First-principles data

alpha-quartz silica, interstitial oxygen, net spin 1 μB at charge -1 and 0 μB at charge -2, in a metastable form at charge -2; HSE06 (remark: such values missed their lab check); PL band width W(0 K) for hole capture by the -2 state: 0.62 eV
N/NiSi(010) (atomic adlayer, Ni/Si-terminated surface, b < a < c), 1.16 nm² cell; rev-vdW-DF2 (remark: not checked against measurements); average formation energy per adsorbate with respect to N2 gas, 0.9 adsorbates/nm²: -1.04 eV; average formation energy per adsorbate with respect to N2 gas, 3.5 adsorbates/nm²: -1.05 eV; average formation energy per adsorbate with respect to N2 gas, 5.2 adsorbates/nm²: -1.02 eV; average formation energy per adsorbate with respect to N2 gas, 6.9 adsorbates/nm²: -1.02 eV